{"compound": "Ge2 La1 Ni1 Sn1", "space_group": "I4mm, tetragonal", "system": "in the unit cell of LaPtGe2Sn", "method": "PBEsol", "remark": "without LO-TO splitting", "highest phonon wavenumber at q = 0 (without LO–TO splitting) [cm-1]": 207}